Simulation summary

r2SCAN-D4//ωB97X-D3(BJ) run on gas-phase dissociative ionization e⁻ + AsMe2(NCO) → AsMe2 + NCO⁺ + 2 e⁻ (remark: not checked against measurements) finished: thermochemical threshold energy at 0 K = 15.10 eV
PBEsol ΔSCF on r2SCAN+rVV10 geometries run on 4H-SiC(0001), with one H on each top Si atom, Si atom (in C3H9Si; bonded to 3 C, and to Si of the surface) of the adsorbed product of the step Si-H* + SiMe3(NMe2) → Si-SiMe3* + HNMe2, coverage 1.02 per nm² (remark: not checked against measurements; the product may have lower forms) finished: core-level Si 2p3/2 binding-energy shift (relative to Si bonded to N and 3 C in gaseous SiMe3(NMe2)) = -0.94 eV
CCSD(T)//ωB97X-D3(BJ) run on the gas-phase dissociative ionization e⁻ + InMe(OH)2 → InMe(OH) + OH⁺ + 2 e⁻ (remark: not checked against measurements) finished: thermochemical threshold energy at 0 K = 16.73 eV
r2SCAN (VASP) run on cubic gallium(III) arsenide in F-43m, No. 216, thallium at a substitutional gallium site at the extrinsic stacking fault on the (111) plane, in the q = 0 charge state finished: relaxation volume (far from the fault) = 13.1 Å³
PBEsol on r2SCAN geometries run on hexagonal zirconium in P6_3/mmc, No. 194, Ti impurity (remark: the same calculation in r2SCAN missed its lab check on differences between solutes) finished: equilibrium activation energy of diffusion by vacancies, from its most stable site = 2.98 eV
ωB97M(2)//PBE0-D3(BJ) run on gas-phase reaction [IrCl(cod)]2 → 2 IrCl(cod), cod: 1,5-cyclooctadiene (remark: not checked against measurements) finished: dissociation enthalpy at 298 K = 266.7 kJ/mol
HSE06 on r2SCAN geometries run on amorphous indium-gallium oxide (3:1 In:Ga), In atom (bonded to 7 O; to 6 O without the defect; 3.54 Å from the defect) at interstitial H (charge -1; as a hydroxyl; nearest metals In at 2.6 Å, In at 2.6 Å, In at 2.6 Å, In at 2.8 Å and In at 3.1 Å) (remark: such values missed their lab check, which had only other elements; a learned potential made the glass; it may ionize in a larger cell; metals trap two of the electrons, and in HSE06 such forms are almost never as stable as charge +1; includes a lasting rearrangement of the glass) finished: quadrupole coupling C_Q of ¹¹⁵In = 165 MHz
ωB97M-V//ωB97X-D3(BJ) run on gas-phase reaction TiF(OH)3⁻ → TiF(OH)2 + OH⁻ (remark: not checked against measurements) finished: dissociation energy at 0 K = 3.41 eV
r2SCAN + transition-state theory with r2SCAN vibrations run on adatom of silicon on the Si-terminated (10-10) facet of NbSi2 (C40), topmost atoms moved to the most favorable positions found, as-cut periodicity retained (remark: this method missed its lab check on pure metals' adatoms) finished: log10 of the defect's own diffusion coefficient in cm²/s at 300 °C (across [010]) = -10.8, log10 of the surface mass-transport diffusivity δD in cm³/s at 100 °C (across [010], stoichiometric crystal) = -25.3, log10 of the surface mass-transport diffusivity δD in cm³/s at 300 °C (across [010], stoichiometric crystal) = -19.8, log10 of the surface mass-transport diffusivity δD in cm³/s at 400 °C (across [010], stoichiometric crystal) = -18.2
HSE06 hybrid DFT run on β-gallia, complex of a N-for-O substitution and H in an interstitial position, charge +1, spin 1/2, on the O site with 3 Ga at a mean 1.87 Å, about C1 symmetry, nucleus: H with 1 O at 1.05 Å, part of the defect, 3.29 Å from the atom with the most spin (remark: this charge is never the stable one) finished: isotropic ¹H hyperfine coupling a = 0.05 MHz, axial ¹H hyperfine coupling b (A∥ = a + 2b) = 1.95 MHz, net spin on the atom (in its Voronoi cell) = 0.000 electrons
ωB97M-V//ωB97X-D3(BJ) run on gas-phase dissociation ZrCp2Me2⁺ → ZrCp2Me⁺ + CH3 (remark: not checked against measurements) finished: dissociation energy at 0 K = 0.65 eV
r2SCAN ΔSCF on r2SCAN+rVV10 geometries run on clean (0001) surface of ruthenium, I atom (bonded to Hf, and to 2 Ru of the surface; one of 2 alike) of intact adsorbed HfI4, coverage 0.99 × 10¹⁴ cm⁻² (remark: not checked against measurements; partly dissociated, with a bond stretched by over 18%) finished: core-level I 3d5/2 binding-energy shift (relative to I bonded to Hf in gaseous HfI4, after adding the adsorbate-free surface's work function) = -1.15 eV, initial-state part of the I 3d5/2 shift (relative to I bonded to Hf in gaseous HfI4, after adding the adsorbate-free surface's work function) = 1.39 eV, final-state (screening) part of the I 3d5/2 shift (relative to I bonded to Hf in gaseous HfI4, after adding the adsorbate-free surface's work function) = -2.54 eV
harmonic transition-state theory on RPBE//rev-vdW-DF2 run on dissociation of adsorbed CHOH into adsorbed CH and OH on Si-terminated C49 TiSi2(021) (lattice parameters a < c < b) finished: log10 of the forward rate constant in s⁻¹ (200 °C) = 6.8, log10 of the forward rate constant in s⁻¹ (300 °C) = 7.9, log10 of the forward rate constant in s⁻¹ (400 °C) = 8.7, log10 of the backward rate constant in s⁻¹ (300 °C, per site at unit coverages) = -11.6
r2SCAN with semicore states run on amorphous In-Zn oxide (In:Zn = 5:1), O atom (bonded to 3 In and 1 Zn at 1.96 to 2.42 Å), defect-free, quenched sample 1 (remark: such values missed their lab check; a learned potential made the glass) finished: quadrupole coupling C_Q of ¹⁷O = 3.08 MHz
HSE06 hybrid DFT run on amorphous indium gallium oxide (In:Ga = 2:1 in atomic ratio) with interstitial oxygen, at a site where it rests at charge 0 as a peroxide ion, with O bonded to Ga at 1.98 Å, In at 2.30 Å, In at 2.32 Å, and O bonded to Ga at 2.13 Å, In at 2.13 Å, Fermi level at the conduction band minimum, against ½O2 (remark: a learned potential made the glass; not checked against measurements, and a related check on crystals missed; one site in one model) finished: formation energy (charge 0) = 1.20 eV, formation energy (charge -2) = -0.56 eV
RPBE ΔSCF on r2SCAN+rVV10 geometries run on O-terminated TiN(111) (1 ML of O on the sites of the next N layer, with H on one third of the O atoms), surface Ti atom (bonded to 6 N; 3.6 Å below the surface's top heavy atom; one of 12 alike) (remark: its lab check passed, but had no case like this; an idealized termination; its calibration, in a metal, may not carry over) finished: core-level Ti 2p3/2 binding energy (from the Fermi level, calibrated to one measured line) = 454.65 eV
HSE06 on r2SCAN geometries run on amorphous indium-zinc oxide (2:1 In:Zn), In atom (bonded to 5 O at 2.09 to 2.24 Å), sample 2, generated by quenching, no defect introduced (remark: such values missed their lab check, which had only other elements; a learned potential made the glass; the sign means little, as η is near 1) finished: quadrupole coupling C_Q of ¹¹⁵In = -88 MHz
ωB97M-V//ωB97X-D3(BJ) run on the gas-phase addition CrO2Cl2 + NH3 → CrO(NH2)(OH)Cl2 finished: Eckart tunneling factor at the highest transition state (100 °C) = 2.2, Eckart tunneling factor at the highest transition state (200 °C) = 1.6, Eckart tunneling factor at the highest transition state (300 °C) = 1.4, Eckart tunneling factor at the highest transition state (400 °C) = 1.3
rev-vdW-DF2 run on HfN(100) slab, Hf/N-terminated, with adsorbed atomic I (remark: this method missed its lab check; the program warned about an electronic state) finished: adsorption energy (negative if bound) = -3.72 eV, formation energy (against HI(g) and H2(g)) = -2.59 eV
ωB97M-V//ωB97X-D3(BJ) run on gas-phase dissociation Si(allyl)(OMe)3⁺ (rearranged) → Si(OMe)3⁺ + allyl (remark: not checked against measurements) finished: dissociation energy at 0 K = 1.22 eV
r2SCAN-D4//ωB97X-D3(BJ) run on gaseous BHCl2, name: dichloroborane finished: adiabatic ionization energy = 10.91 eV
CCSD(T)//ωB97X-D3(BJ) run on the gas-phase dissociative ionization e⁻ + MoCp(NH2) → Mo(NH2)⁺ + Cp + 2 e⁻ (remark: not checked against measurements) finished: thermochemical threshold energy at 0 K = 10.76 eV
ωB97M-V/SMD//B3LYP-D4 run on aqueous cleavage of the Si-Si bond of Si(SiH3)(CH3)(OH)-SiH3 (a cluster model of silicon with carbon) by F⁻, 3 additional explicit water molecules, 1 M etchant, associative mechanism (remark: this method missed its lab check) finished: electronic energy of the reactant complex relative to the separated reactants = -43.7 kJ/mol, electronic energy of the first transition state relative to the separated reactants (Si-F forms) = -16.3 kJ/mol, electronic energy of the first intermediate relative to the separated reactants (adduct) = -23.1 kJ/mol, electronic energy of the second transition state relative to the separated reactants (Si-Si breaks) = -4.2 kJ/mol, electronic energy of the second intermediate relative to the separated reactants (with the bond broken and a new group on the center) = -20.4 kJ/mol, electronic energy of the third transition state relative to the separated reactants (H transfer) = -10.0 kJ/mol
harmonic transition-state theory on optB88-vdW//rev-vdW-DF2 run on formation of 2 carbon adatoms from surface-bound C2 on the iridium (111) face (remark: the same calculation in rev-vdW-DF2 missed its lab check on barriers) finished: log10 of the forward rate constant in s⁻¹ (200 °C) = 3.0, log10 of the forward rate constant in s⁻¹ (300 °C) = 4.7, log10 of the forward rate constant in s⁻¹ (400 °C) = 5.9, log10 of the backward rate constant in s⁻¹ (300 °C, per site at unit coverages) = -3.0